initially clean m-HfO₂(001) after O → 2 Cl exchange at 5.7 O/nm² (rearranged structure), removal of one surface atom as HfCl4(g), 1.05 nm² cell
functional: rev-vdW-DF2//r2SCAN+rVV10
remark: not checked against measurements; a rebuilt layer, which a real surface needn't reach; an upper bound
ΔE_rem (minimum over sites found, any ligands supplied by the surface): 2.55 eV

the gas-phase reaction ZnEt2 + HF → ZnEtF + C2H6
functional: transition-state theory on r2SCAN-D4//PBE0-D3(BJ)
remark: not checked against measurements; the barrier from the reactants' complex may be much higher
base-10 logarithm of the per-molecule reaction rate in s⁻¹ at 200 °C and p(co-reactant) = 100 Pa: 1.3
base-10 logarithm of the per-molecule reaction rate in s⁻¹ at 300 °C and p(co-reactant) = 100 Pa: 1.6
base-10 logarithm of the per-molecule reaction rate in s⁻¹ at 400 °C and p(co-reactant) = 100 Pa: 1.8

alpha-quartz silicon dioxide (P3₂21, trigonal), carbon substituting for silicon paired with an oxygen vacancy defect, charge -1, spin 1/2, about C1 symmetry, nucleus: Si with 5 O at 1.64 to 1.88 Å, 2.79 Å from the atom with the most spin
functional: r2SCAN on HSE06 geometries
Voronoi spin population of the atom: 0.018 electrons

TaN (P-6m2), Ag migration by the vacancy mechanism, on Ta's site, paired with a vacancy of Ta
functional: optB86b-vdW on r2SCAN geometries
remark: the same calculation in r2SCAN missed its lab check
activation energy of diffusion at a fixed vacancy concentration: 2.44 eV